With HSE12, we obtain for Hf6CN (P312) a calculated E_gap of 0.00 eV.